formula, symmetry, system, functional, remark, ²⁹Si principal hyperfine coupling constant (smallest in magnitude) [MHz], intermediate-magnitude principal value of the ²⁹Si hyperfine tensor [MHz], ²⁹Si principal hyperfine coupling constant of largest magnitude [MHz]
4H-SiC, P63mc, "Cl on C's site next to vanadium (V, which isn't a vacancy) on Si's site, 4H polytype, charge +2, spin 1, on the quasi-cubic site of C and the quasi-cubic site of Si, about C3v symmetry, nucleus: Si with 4 C at 1.85 to 1.93 Å, 2.68 Å from the atom with the most spin, mean of 3 alike", DFT-HSE06, the isotropic part lacks core polarization, -15.5, -16.2, -18.2